First-principles data

With r²SCAN+rVV10, we obtain for the reaction Sc (adatom) + Al (top layer) → Sc (top layer) + Al (adatom) (incorporation of an adatom) on AlN(10-10) clean surface (A = 1.23 nm² per surface cell) an average Sc adatom–substrate bond length of 2.05 Å and a ⟨r⟩ of the Sc–host bonds with Sc embedded in the topmost layer of 2.35 Å.